Calculated properties

With r²SCAN, we obtain for a (100)-oriented surface of ordered MgSn0.5Ge0.5P2 (I-4) a surface energy of 0.95 J/m2.
With r²SCAN, we obtain for a (010)-oriented surface of TiAlYBaO6 (Pc) a surface energy of 1.27 J/m2.
Calculations on the (001) surface of LiGaSi2As4 (I-42m) with r²SCAN yield a surface energy of 0.69 J/m2.
Calculations on the (10-10) surface of Hf3Cu4Si2 (P-62m) with r²SCAN yield a surface energy of 2.28 J/m2.
With r2SCAN+rVV10, we obtain for a (331)-oriented surface of CdCaSi (F-43m) a surface energy of 0.85 J/m2.
Calculations on a (010)-oriented surface of ordered CdSb0.25P0.75 (Pc) with r2SCAN+rVV10 yield a surface energy of 0.70 J/m2.
Calculations on a (100)-oriented surface of PtK4Rb4 (I4/m) with r²SCAN yield a surface energy of 0.10 J/m2.
Calculations on a (101)-oriented surface of Pm2Si2O7 (P21/c) with r²SCAN yield a surface energy of 1.05 J/m2.